gas-phase ion-pair formation e⁻ + BMe2(NH3) → BMe2⁻ + NH3⁺ + e⁻ by B2GP-PLYP-D3(BJ)//ωB97X-D3(BJ) (remark: not checked against measurements) => thermochemical threshold energy at 0 K 10.86 eV
reaction SnBr2I(g) + e⁻ → SnBr2(g) + I⁻(g) by r2SCAN-D4//ωB97X-D3(BJ) (remark: not checked against measurements) => thermochemical threshold energy at 0 K -1.97 eV
the gas-phase dissociative electron attachment e⁻ + InMe2(NEt2) → InMe2⁻ + NEt2 by ωB97M-V//ωB97X-D3(BJ) (remark: not checked against measurements) => thermochemical threshold energy at 0 K 1.43 eV
reaction BHFCl(g) + e⁻ → BHCl(g) + F⁻(g) by PBE0-D3(BJ)//ωB97X-D3(BJ) (remark: not checked against measurements) => thermochemical threshold energy at 0 K 3.82 eV
gas-phase dissociative electron attachment e⁻ + CrMe → Cr + CH3⁻ by CCSD(T)//ωB97X-D3(BJ) (remark: not checked against measurements) => thermochemical threshold energy at 0 K 1.93 eV
gas-phase dissociative electron attachment e⁻ + MoCl(NMe2) → MoCl + NMe2⁻ by PBE0-D3(BJ)//ωB97X-D3(BJ) (remark: not checked against measurements) => thermochemical threshold energy at 0 K 2.52 eV
dissociative ionization of gaseous Ni(PH3) to Ni + PH3⁺ + 2 e⁻ by electron impact by r2SCAN-D4//ωB97X-D3(BJ) (remark: not checked against measurements; the double hybrid and the other functionals disagree; an electronic state is unsure) => thermochemical threshold energy at 0 K 10.87 eV
the gas-phase ion-pair formation e⁻ + GeF3(NH2) → GeF2(NH2)⁺ + F⁻ + e⁻ by CCSD(T)//ωB97X-D3(BJ) (remark: not checked against measurements) => thermochemical threshold energy at 0 K 10.57 eV
gas-phase ion-pair dissociation e⁻ + BHCl → BH⁺ + Cl⁻ + e⁻ by PBE0-D3(BJ)//ωB97X-D3(BJ) (remark: not checked against measurements) => thermochemical threshold energy at 0 K 10.78 eV
Br-loss channel forming BI⁻ in DEA to gaseous BBrI by B2GP-PLYP-D3(BJ)//ωB97X-D3(BJ) (remark: not checked against measurements) => thermochemical threshold energy at 0 K 2.44 eV
Cl-loss channel forming SiH2F⁻ in DEA to gaseous SiH2FCl by ωB97M-V//ωB97X-D3(BJ) (remark: not checked against measurements) => thermochemical threshold energy at 0 K 3.41 eV
gas-phase dissociative ionization e⁻ + c-C4H3F5 → C4H3F4⁺ (SMILES F[C]1CC(F)C1(F)F) + F + 2 e⁻, parent molecule: 1,1,2,2,3-pentafluorocyclobutane by ωB97M-V//ωB97X-D3(BJ) => thermochemical threshold energy at 0 K 13.58 eV
reaction PbOCl2(g) + e⁻ → PbCl2(g) + O⁻(g) by B2GP-PLYP-D3(BJ)//ωB97X-D3(BJ) (remark: not checked against measurements) => thermochemical threshold energy at 0 K -0.53 eV
gas-phase dissociative electron attachment e⁻ + RhCp(py) → Rh(py)⁻ (rearranged) + Cp, py: pyridine by ωB97M-V//ωB97X-D3(BJ) (remark: not checked against measurements) => thermochemical threshold energy at 0 K 3.19 eV
gas-phase ion-pair formation e⁻ + HfMeCl3 → HfMeCl2⁺ + Cl⁻ + e⁻ by PBE0-D3(BJ)//ωB97X-D3(BJ) (remark: not checked against measurements) => thermochemical threshold energy at 0 K 9.06 eV
gas-phase dissociative electron attachment e⁻ + Mo(O)MeCl → Mo(O)Me + Cl⁻ by PBE0-D3(BJ)//ωB97X-D3(BJ) (remark: not checked against measurements) => thermochemical threshold energy at 0 K 1.11 eV
gas-phase dissociative electron attachment e⁻ + SiH2(OMe2) → SiH(OMe2) + H⁻ by ωB97M-V//ωB97X-D3(BJ) (remark: not checked against measurements) => thermochemical threshold energy at 0 K 2.60 eV
the gas-phase ion-pair formation e⁻ + AlH2(CF3) → AlH2⁺ + CF3⁻ + e⁻ by CCSD(T)//ωB97X-D3(BJ) (remark: not checked against measurements) => thermochemical threshold energy at 0 K 8.76 eV
the gas-phase dissociative electron attachment e⁻ + Fe(PF3) → Fe + PF3⁻ by ωB97M-V//ωB97X-D3(BJ) (remark: not checked against measurements; a ground state's spin is unsure) => thermochemical threshold energy at 0 K 0.13 eV
gas-phase dissociative electron attachment e⁻ + SiEt2Cl → SiEtCl + C2H5⁻ by ωB97M-V//ωB97X-D3(BJ) (remark: not checked against measurements) => thermochemical threshold energy at 0 K 2.35 eV
gas-phase DEA channel CHF2OCH3 + e⁻ → CH3OCF2⁻ (rearranged) + H, parent molecule: difluoromethyl methyl ether by CCSD(T)//ωB97X-D3(BJ) (remark: not checked against measurements) => thermochemical threshold energy at 0 K 0.50 eV
gas-phase dissociative electron attachment e⁻ + SnMe(SiH3) → SnMe + SiH3⁻ by ωB97M-V//ωB97X-D3(BJ) (remark: not checked against measurements) => thermochemical threshold energy at 0 K 0.75 eV
the gas-phase ion-pair formation e⁻ + GeH2(OH)2 → GeH2(OH)⁺ + OH⁻ + e⁻ by B2GP-PLYP-D3(BJ)//ωB97X-D3(BJ) (remark: not checked against measurements) => thermochemical threshold energy at 0 K 10.19 eV
reaction SeOCl2(g) + e⁻ → SeOCl⁺(g) + Cl(g) + 2e⁻ by CCSD(T)//ωB97X-D3(BJ) (remark: not checked against measurements) => thermochemical threshold energy at 0 K 11.60 eV
gas-phase dissociative ionization e⁻ + W(vinyl)Cl5 → W(vinyl)Cl4⁺ + Cl + 2 e⁻ by B2GP-PLYP-D3(BJ)//ωB97X-D3(BJ) (remark: not checked against measurements) => thermochemical threshold energy at 0 K 10.01 eV
gas-phase dissociative ionization e⁻ + ZnMe(NiPr2) → Zn(NiPr2) + CH3⁺ + 2 e⁻ by PBE0-D3(BJ)//ωB97X-D3(BJ) (remark: not checked against measurements) => thermochemical threshold energy at 0 K 13.18 eV
gas-phase dissociative ionization e⁻ + TeHPh → TePh⁺ + H + 2 e⁻ by ωB97M-V//ωB97X-D3(BJ) (remark: not checked against measurements) => thermochemical threshold energy at 0 K 10.57 eV
reaction H2SO4(g) + e⁻ → HOSO3⁺(g) + H(g) + 2e⁻, parent molecule: sulfuric acid by CCSD(T)//ωB97X-D3(BJ) (remark: not checked against measurements) => thermochemical threshold energy at 0 K 16.42 eV
gas-phase dissociative ionization e⁻ + EtPO3H2 → CH2P(O)(OH)2 + CH3⁺ + 2 e⁻, parent molecule: ethylphosphonic acid by r2SCAN-D4//ωB97X-D3(BJ) (remark: not checked against measurements) => thermochemical threshold energy at 0 K 13.63 eV
reaction IrO2(OH)2(g) + e⁻ → IrO(OH)2⁺(g) + O(g) + 2e⁻ by PBE0-D3(BJ)//ωB97X-D3(BJ) (remark: not checked against measurements) => thermochemical threshold energy at 0 K 12.43 eV
reaction CBr2I(g) + e⁻ → CBrI⁺(g) + Br(g) + 2e⁻ by CCSD(T)//ωB97X-D3(BJ) (remark: not checked against measurements) => thermochemical threshold energy at 0 K 10.77 eV
polar dissociation of an isolated CH2FCH2 molecule by electron impact to isomerized CH2FCH⁺ and H⁻, parent molecule: 2-fluoroethyl radical by B2GP-PLYP-D3(BJ)//ωB97X-D3(BJ) (remark: not checked against measurements) => thermochemical threshold energy at 0 K 11.00 eV